DFT results

GaAlO<sub>3</sub> [R32]
functional: LDA
enthalpy of formation: -2.86 eV/atom

BaSrFe<sub>4</sub>Se<sub>6</sub> [Amm2], ↑↓↑↓ spin stacking of (100) planes
functional: GGA-PBE
net magnetic moment μ: 0.00 μB/atom

cadmium oxide [F-43m], +1% (110) biaxial strain
functional: LDA
frequency of the lowest Γ-point optical mode (negative values denote imaginary frequencies): 341.6 1/cm

InAl<sub>7</sub> [P4/mmm]
functional: optB86b-vdW
electronic density of states near the Fermi level (within about 0.2 eV): 0.385 states/eV per atom